DFT results

## InGaZnO<sub>4</sub> (amorphous), one H2O molecule, deepest energy well in a single cell, centered 2.01 Å from the closest atom of the undisturbed matrix, with a closest contact of 1.46 Å between H and O
r2SCAN on r2SCAN+rVV10 geometries results
remark: not checked against measurements; a learned potential made the glass; for the intact gas, which may also react with the glass
E(host + dissolved gas) − E(host) − E(free gas): -0.14 eV